First-principles data

monoclinic C16H14Br2N2 [P2_1/c] | r²SCAN+rVV10 shifted to the HSE06 gap | direct absorption onset at α = 1 μm⁻¹ 4.11 eV | calculated E_onset − E_g 0.06 eV | direct absorption onset at α = 10 μm⁻¹ 4.25 eV | direct contribution to the absorption coefficient at 589 nm 0.00 per μm | limiting efficiency of a 0.5-micrometre-thick solar cell based on the direct absorption spectrum 0.0 %
monoclinic BiSnF5 [Cm] | r²SCAN shifted to the HSE06 gap + SOC | direct absorption onset at α = 1 μm⁻¹ 3.67 eV | calculated E_onset − E_g 0.15 eV | direct absorption onset at α = 10 μm⁻¹ 4.93 eV | direct contribution to the absorption coefficient at 589 nm 0.00 per μm | limiting efficiency of a 0.5-micrometre-thick solar cell based on the direct absorption spectrum 0.6 %
triclinic KAsIF3 [P-1] | r²SCAN shifted to the HSE06 gap | direct absorption onset at α = 1 μm⁻¹ 4.60 eV | calculated E_onset − E_g 0.05 eV | direct absorption onset at α = 10 μm⁻¹ 4.68 eV | direct contribution to the absorption coefficient at 589 nm 0.00 per μm | limiting efficiency of a 0.5-micrometre-thick solar cell based on the direct absorption spectrum 0.0 %
monoclinic K3Bi2(AsO4)3 [C2/c] | r²SCAN shifted to the HSE06 gap + SOC | direct absorption onset at α = 1 μm⁻¹ 4.34 eV | calculated E_onset − E_g 0.06 eV | direct absorption onset at α = 10 μm⁻¹ 4.60 eV | direct contribution to the absorption coefficient at 589 nm 0.00 per μm | limiting efficiency of a 0.5-micrometre-thick solar cell based on the direct absorption spectrum 0.0 %
monoclinic C13H17BrClNO2 [P2_1] | r²SCAN+rVV10 shifted to the HSE06 gap | direct absorption onset at α = 1 μm⁻¹ 5.57 eV | calculated E_onset − E_g 0.05 eV | direct absorption onset at α = 10 μm⁻¹ 5.59 eV | direct contribution to the absorption coefficient at 589 nm 0.00 per μm | limiting efficiency of a 0.5-micrometre-thick solar cell based on the direct absorption spectrum 0.0 %
trigonal AgInGa2Cl8 [P-3] | r²SCAN+rVV10 shifted to the HSE06 gap | direct absorption onset at α = 1 μm⁻¹ 5.17 eV | calculated E_onset − E_g 0.44 eV | direct absorption onset at α = 10 μm⁻¹ 5.64 eV | direct contribution to the absorption coefficient at 589 nm 0.00 per μm | limiting efficiency of a 0.5-micrometre-thick solar cell based on the direct absorption spectrum 0.0 %
Cs5TaO4F2 [Amm2] | r²SCAN+rVV10 shifted to the HSE06 gap | direct absorption onset at α = 1 μm⁻¹ 5.86 eV | calculated E_onset − E_g 0.72 eV | direct absorption onset at α = 10 μm⁻¹ 6.87 eV | direct contribution to the absorption coefficient at 589 nm 0.00 per μm | limiting efficiency of a 0.5-micrometre-thick solar cell based on the direct absorption spectrum 0.0 %
rhombohedral LaY2ScS6 [R3] | r²SCAN+rVV10 shifted to the HSE06 gap | direct absorption onset at α = 1 μm⁻¹ 3.47 eV | calculated E_onset − E_g 0.19 eV | direct absorption onset at α = 10 μm⁻¹ 3.58 eV | direct contribution to the absorption coefficient at 589 nm 0.00 per μm | limiting efficiency of a 0.5-micrometre-thick solar cell based on the direct absorption spectrum 1.3 %
trigonal CsP3O8 [P-3] | r²SCAN shifted to the HSE06 gap | direct absorption onset at α = 1 μm⁻¹ 7.89 eV | calculated E_onset − E_g 0.70 eV | direct absorption onset at α = 10 μm⁻¹ 8.19 eV | direct contribution to the absorption coefficient at 589 nm 0.00 per μm | limiting efficiency of a 0.5-micrometre-thick solar cell based on the direct absorption spectrum 0.0 %
Tl4UO2(CO3)3 [C2/c] | r²SCAN shifted to the HSE06 gap | direct absorption onset at α = 1 μm⁻¹ 3.83 eV | calculated E_onset − E_g 0.36 eV | direct absorption onset at α = 10 μm⁻¹ 4.77 eV | direct contribution to the absorption coefficient at 589 nm 0.00 per μm | limiting efficiency of a 0.5-micrometre-thick solar cell based on the direct absorption spectrum 0.5 %
Ra2MgB6O12 [R-3] | r²SCAN shifted to the HSE06 gap | direct absorption onset at α = 1 μm⁻¹ 7.35 eV | calculated E_onset − E_g 0.53 eV | direct absorption onset at α = 10 μm⁻¹ 8.25 eV | direct contribution to the absorption coefficient at 589 nm 0.00 per μm | limiting efficiency of a 0.5-micrometre-thick solar cell based on the direct absorption spectrum 0.0 %
Cs3NbOS3 [R3m] | r²SCAN+rVV10 shifted to the HSE06 gap | direct absorption onset at α = 1 μm⁻¹ 3.74 eV | calculated E_onset − E_g 0.00 eV | direct absorption onset at α = 10 μm⁻¹ 3.98 eV | direct contribution to the absorption coefficient at 589 nm 0.00 per μm | limiting efficiency of a 0.5-micrometre-thick solar cell based on the direct absorption spectrum 0.4 %